DFT results

[LDA] monoclinic TiSn2Se6 (C2/m), sheet, 2 layers: work function = 5.82 eV
[WC] rhombohedral Cu6Zn (11-20) (R-3m), 3.8 Å film: work function = 4.16 eV
[PBE] B31 manganese phosphide (001), 11.7 Å film: work function = 4.93 eV
[rev-vdW-DF2] hcp silver (11-20), 5.9 Å film: work function = 4.52 eV [measured: Ag (phase not stated): work function = 4.6 eV (polycrystal, Richardson value with fitted prefactor, thermionic emission)]
[HSE06] monoclinic palladium diarsenide (001) (C2/c), 10.6 Å film: work function = 4.93 eV
[RPBE] hexagonal RuRh (11-20) (P-6m2), 5.4 Å film: work function = 4.41 eV
[PBEsol] ordered PtGe0.5Si0.5, (100) film, about 7 Å thick ({110} on the underlying tetragonal axes), with Zr for the outermost Ge: work function = 3.16 eV
[PBE] orthorhombic Ni2AlSb (100) (Pmn2_1), 3.9 Å film: work function = 4.44 eV
[optB88-vdW] Hf3C2N, (001) film, about 14 Å thick, with Si for the outermost C: work function = 4.27 eV
[r2SCAN] Nb2WVO8 (Cmm2), (010) surface, 3.4 Å film (remark: not the ground state): work function = 4.80 eV
[PBE] rhombohedral TiHfCN (11-20) (R-3m), 7.8 Å film: work function = 3.25 eV
[PBE] TiMoN (I41md), (110) surface, 5.9 Å film: work function = 3.07 eV
[r2SCAN+rVV10] cubic FeRu (001) (Fd-3m), 5.5 Å film (remark: not the ground state; doubtful): work function = 4.70 eV
[r2SCAN] Mo2Se2TeS, sheet: work function = 5.14 eV
[PBE] rock-salt cadmium sulfide (110), 17.2 Å film: work function = 5.04 eV [measured: CdS (P63mc): work function = 4.7 eV]
[LDA] tetragonal AgCuSn (001) (I4/mmm), 6.4 Å film (remark: doubtful: the k-mesh, or the interpolation on it, may be too coarse): work function = 4.42 eV